Simulation summary

Formula; Symmetry; Case; Functional; Result
Sn2SiGe; Imm2; -; r2SCAN; "Γ-point frequency of the computational cell's topmost phonon branch 362.9 1/cm; formation energy referenced to the P-6m2 phases of SnGe and SnSi 3.041 meV per atom"
tetragonal WO3; P4/ncc; +2% biaxial strain in the (001) plane, other dimensions held; HISS; "Γ-point frequency of the computational cell's topmost phonon branch 1113 1/cm; strain-induced change in total energy 13.26 meV per atom; half-trace of the in-plane stress tensor (compression negative) 9.294 GPa"